| Crystal | Space group | Case | Method | Remark | Energy of formation [eV] |
|---|---|---|---|---|---|
| HfZrMo2Si2 | Pmc21 | neutral Hf-on-Zr antisite, 24-atom cell, from the pure elements | r²SCAN | - | 0.1 |
| In2AlP2Sb | Imm2 | neutral In vacancy (next to 4 P), 30-atom cell, from the pure elements | PET-OMat-S (machine-learned potential) | - | 3.3 |
| Co2MnNi | Pmm2 | neutral nickel antisite on the cobalt site (NiCo) (next to 6 Co, 4 Mn and 2 Ni), 32-atom cell, from the pure elements | r²SCAN | doubtful: it includes the strain energy of another functional's geometry | -0.3 |
| AlBiMg14 | P-6m2 | neutral magnesium-site vacancy (VMg) (next to 2 Al and 10 Mg), 32-atom cell, from the pure elements | PBE | - | 0.8 |